Calculated properties

r2SCAN+rVV10 predicts that BaAgAuGeSe<sub>4</sub> (C2) has an EFG tensor eigenvalue V<sub>zz</sub> for Au of -35.8 ×10²¹ V/m², an asymmetry parameter η of the Au EFG tensor of 0.15, a magnitude of the Au quadrupole coupling constant of 473 MHz and a highest ν<sub>NQR</sub>(Au) of 238 MHz.
r2SCAN+rVV10 predicts that Tl<sub>5</sub>Hg<sub>2</sub>I<sub>4</sub>Br<sub>5</sub> (I4/mcm) has an EFG tensor eigenvalue V<sub>zz</sub> for Hg of 20.1 ×10²¹ V/m², an asymmetry parameter η of the Hg EFG tensor of 0.61, a magnitude of the Hg quadrupole coupling constant of 188 MHz and a highest ν<sub>NQR</sub>(Hg) of 99.5 MHz.
r²SCAN predicts that SrIr<sub>4</sub>Sn<sub>6</sub> (I-42m) has an EFG tensor eigenvalue V<sub>zz</sub> for Ir of 7.82 ×10²¹ V/m² and an asymmetry parameter η of the Ir EFG tensor of 0.66.
r²SCAN gives CaAgAu2Zn4 (R-3m) an EFG tensor eigenvalue V<sub>zz</sub> for Au of 8.73 ×10²¹ V/m², an asymmetry parameter η of the Au EFG tensor of 0.00, a magnitude of the Au quadrupole coupling constant of 115 MHz and a highest ν<sub>NQR</sub>(Au) of 57.7 MHz.
r²SCAN gives Hf<sub>3</sub>NiAu<sub>2</sub>Al<sub>3</sub> (P-62m) an EFG tensor eigenvalue V<sub>zz</sub> for Au of -18.5 ×10²¹ V/m², an asymmetry parameter η of the Au EFG tensor of 0.00, a magnitude of the Au quadrupole coupling constant of 244 MHz and a highest ν<sub>NQR</sub>(Au) of 122 MHz.
r²SCAN gives SrIrZnGa<sub>2</sub> (P4/mmm) an EFG tensor eigenvalue V<sub>zz</sub> for Ir of 0.83 ×10²¹ V/m² and an asymmetry parameter η of the Ir EFG tensor of 0.00.
r²SCAN predicts that Pt<sub>5</sub>AuZn<sub>6</sub> (Cmmm) has an EFG tensor eigenvalue V<sub>zz</sub> for Au of 22.0 ×10²¹ V/m², an asymmetry parameter η of the Au EFG tensor of 0.09, a magnitude of the Au quadrupole coupling constant of 292 MHz and a highest ν<sub>NQR</sub>(Au) of 146 MHz.
r2SCAN+rVV10 predicts that Tl<sub>2</sub>AgHg<sub>2</sub>Br<sub>8</sub> (C2/m) has an EFG tensor eigenvalue V<sub>zz</sub> for Ag of 3.49 ×10²¹ V/m², an asymmetry parameter η of the Ag EFG tensor of 0.25, an EFG tensor eigenvalue V<sub>zz</sub> for Hg of -49.1 ×10²¹ V/m² and an asymmetry parameter η of the Hg EFG tensor of 0.21.
r²SCAN gives SrZr<sub>2</sub>Pt<sub>2</sub> (I4/mmm) an EFG tensor eigenvalue V<sub>zz</sub> for Pt of -23.0 ×10²¹ V/m² and an asymmetry parameter η of the Pt EFG tensor of 0.00.
r²SCAN predicts that Mg<sub>2</sub>Ir<sub>2</sub>Si (Immm) has an EFG tensor eigenvalue V<sub>zz</sub> for Ir of -40.5 ×10²¹ V/m² and an asymmetry parameter η of the Ir EFG tensor of 0.09.
r²SCAN gives Na<sub>3</sub>Cd<sub>2</sub>IrO<sub>6</sub> (C2/m) an EFG tensor eigenvalue V<sub>zz</sub> for Ir of 14.6 ×10²¹ V/m², an asymmetry parameter η of the Ir EFG tensor of 0.06, a magnitude of the Ir quadrupole coupling constant of 288 MHz and a highest ν<sub>NQR</sub>(Ir) of 144 MHz.
r2SCAN+rVV10 predicts that FeN2Se2 (C2/m) has an EFG tensor eigenvalue V<sub>zz</sub> for Fe of 8.93 ×10²¹ V/m², an asymmetry parameter η of the Fe EFG tensor of 0.16, an EFG tensor eigenvalue V<sub>zz</sub> for N of -11.6 ×10²¹ V/m², an asymmetry parameter η of the N EFG tensor of 0.01, a magnitude of the N quadrupole coupling constant of 5.75 MHz and a highest ν<sub>NQR</sub>(N) of 4.32 MHz.
r²SCAN gives Co<sub>5</sub>Ir (C2/m) an EFG tensor eigenvalue V<sub>zz</sub> for Ir of 4.25 ×10²¹ V/m², an asymmetry parameter η of the Ir EFG tensor of 0.83, a magnitude of the Ir quadrupole coupling constant of 83.9 MHz and a highest ν<sub>NQR</sub>(Ir) of 46.6 MHz.
r²SCAN predicts that AgIrSbO<sub>6</sub> (P-31c) has an EFG tensor eigenvalue V<sub>zz</sub> for Ir of -4.97 ×10²¹ V/m², an asymmetry parameter η of the Ir EFG tensor of 0.54, a magnitude of the Ir quadrupole coupling constant of 98.1 MHz and a highest ν<sub>NQR</sub>(Ir) of 51.4 MHz.
r²SCAN gives Mg<sub>5</sub>Au<sub>3</sub>Sn (P6<sub>3</sub>/mcm) an EFG tensor eigenvalue V<sub>zz</sub> for Au of -11.5 ×10²¹ V/m², an asymmetry parameter η of the Au EFG tensor of 0.33, a magnitude of the Au quadrupole coupling constant of 152 MHz and a highest ν<sub>NQR</sub>(Au) of 77.3 MHz.
r²SCAN gives Ti<sub>6</sub>FeIr (I4/mmm) an EFG tensor eigenvalue V<sub>zz</sub> for Ir of -10.1 ×10²¹ V/m², an asymmetry parameter η of the Ir EFG tensor of 0.00, a magnitude of the Ir quadrupole coupling constant of 200 MHz and a highest ν<sub>NQR</sub>(Ir) of 99.9 MHz.